Computed values

At the LAK on r²SCAN geometries level, an O atom (bonded to 2 In and 1 Ga; 3.06 Å from the defect) at an O vacancy holding one H (charge -1; as H on metal; the missing O was bonded to 2 In and 2 Zn; nearest metals In at 2.2 Å, In at 2.3 Å, Zn at 2.4 Å, Ga at 2.9 Å and Zn at 3.0 Å) in amorphous In-Ga-Zn oxide (In:Ga:Zn = 2:1:3) (remark: such values missed their lab check; a learned potential made the glass; it may ionize in a larger cell; metals trap two of the electrons, and in HSE06 such forms are almost never as stable as charge +1) shows a C_Q(¹⁷O) of 4.13 MHz.

According to a mean-field microkinetic model on RPBE//rev-vdW-DF2 (worse than guessing on published processes), thermal ALD of Rh on Rh(111) from Rh(acac)(CO)2, then AlH3(N(CH3)3) (doses: 10 Pa for 2 s then 100 Pa for 10 s, with 5 s purges, acac: acetylacetonate) (remark: this model missed its lab check; the model has no sink for the precursor's carbon, so any that stays limits growth; saturation is unsure, as dense layers rebuild the surface; the cycles deposit an excess of the co-reactant's metal, with solid RhAl favoured; the co-reactant alone keeps depositing its own metal) has a net Rh atom uptake per ALD cycle at 100 °C of 0.00 atoms/nm² and a net Rh atom uptake per ALD cycle at 300 °C of 0.013 atoms/nm².

At the r2SCAN level, N on O's site in rhombohedral LaAlO3 (R-3c) (net spin 1 μB at charge 0 and 0 μB at charge -1) (remark: from an extrapolated curve; such barriers missed their lab check, and real ones can be far lower) shows a classical hole-capture energy barrier from the crossing of the configuration-coordinate curves, initial charge -1 of 0.05 eV.

At the r2SCAN level, an In atom (with a share of the trapped electrons; neighbours O at 2.11, 2.16, 2.34 and 2.53 Å; nearest metal In at 3.01 Å; 1.76 Å from the defect) at an O vacancy (charge 0; the missing O was bonded to 3 In; nearest metals In at 1.8 Å, In at 1.9 Å, In at 2.4 Å, Zn at 3.0 Å and In at 3.8 Å) in indium zinc oxide (amorphous, 5 In per 1 Zn) (remark: such values missed their lab check, which had only other elements; a learned potential made the glass; the sign means little, as η is near 1) shows a ¹¹⁵In NMR quadrupolar coupling parameter C_Q of -295 MHz and a η_Q of 0.91.

At the r²SCAN+rVV10 level, monoclinic (P21/c) ZrO2 with Y on 6.25% of the cation sites and Nb on 6.25% of the cation sites (clamped to the polar phase's (001) plane at +2% biaxial strain, in its own lowest orientation, one quasi-random Zr28Y2Nb2O64 cell) shows an average length of bonds to O of 2.138 Å.

At the rev-vdW-DF2 level, the reaction of adsorbed AlI2 with adsorbed CuCl to form adsorbed AlClI2 and an adsorbed copper atom on Al/Cu-terminated θ-CuAl2(101) (remark: this method puts whole depositions too far uphill) shows a ΔE of reaction with adsorbates at infinite separation of -0.27 eV.

According to HSE06 on r²SCAN geometries, an O atom (bonded to 2 Ga and 2 Zn; 3.40 Å from the defect) at interstitial H (charge +1; as a hydroxyl; nearest metals Ga at 2.5 Å, Zn at 2.6 Å, Zn at 2.7 Å, Ga at 2.8 Å and Zn at 3.0 Å) in amorphous Ga-Zn oxide (Ga:Zn = 1:2) (remark: such values missed their lab check; a learned potential made the glass; includes a lasting rearrangement of the glass) has a C_Q(¹⁷O) of 3.27 MHz.

According to r²SCAN ΔSCF on r²SCAN+rVV10 geometries, a Cl atom (in Cl2HSi; bonded to Si, and to Al of the surface) of reacted SiHCl3 (split into Cl2HSi (on Al and N) and Cl (on Al)) on clean AlN(10-10) (areal coverage of 1.08 per square nanometer) (remark: not checked against measurements; other products may be lower) has a ΔBE(Cl 2p3/2) vs. Cl bonded to Si in SiHCl3(g) of -1.34 eV, a ΔBE_initial(Cl 2p3/2) vs. Cl bonded to Si in SiHCl3(g) of 0.24 eV and a final-state effect on the Cl 2p3/2 core-electron binding energy shift from Cl bonded to Si in gaseous SiHCl3 of -1.58 eV.

According to PBEsol ΔSCF on r²SCAN+rVV10 geometries, a Zn atom (bonded to 2 C, and to Ge of the surface) of intact adsorbed ZnEt2 on clean Si0.5Ge0.5(100)-p(2×2) with buckled dimers (areal coverage of 0.82 per square nanometer) (remark: not checked against measurements; one random arrangement of the alloy; at best metastable, as a reacted form is lower) has a Zn 2p3/2 BE shift referenced to Zn bonded to 2 C in the free diethylzinc molecule of -2.18 eV.

At the r²SCAN+rVV10 level, a shorted capacitor of polar (Pca21) Hf0.5Zr0.5O2 (111) between Rh(111) electrodes (6 cation planes thick, ordered alloy, fcc Rh strained to fit the film, abrupt single-domain model, polarization counted from cubic fluorite, with 1/2 O removed and 1/2 F added for each outermost cation at its top interface) (remark: not checked against measurements) shows a ΔΦ_Bn (mean of top and bottom interfaces, up minus down polarization) of 0.04 eV, an E_up − E_down per unit area of 0.04 J/m^2 and a top-electrode voltage at which both polarization states are equally stable (to first order) of -0.06 V.

According to RPBE//rev-vdW-DF2, the reaction 22 TiSi(s) + Ti(N(CH3)2)4(g) → 11 TiSi2(s) + 8 TiC(s) + 4 TiN(s) + 12 H2(g) (remark: this method missed its lab check, putting depositions too far uphill) has a ΔE_elec of reaction of -3.68 eV, a ΔG_rxn (200 °C, each gas at 1 bar) of -12.32 eV, a ΔG_rxn (300 °C, each gas at 1 bar) of -13.54 eV and a ΔG_rxn (400 °C, each gas at 1 bar) of -14.78 eV.

According to rev-vdW-DF2, subsurface H interstitial in Ru(10-11) (1.5 hydrogen atoms per nm², in the most stable of the sites lying 2.15 to 4.3 Å under the surface) has a vertical offset of H above the highest atoms of the clean substrate of -4.17 Å, a shortest d(H–Ru) of 1.93 Å and a net Bader charge of H of -0.18 e.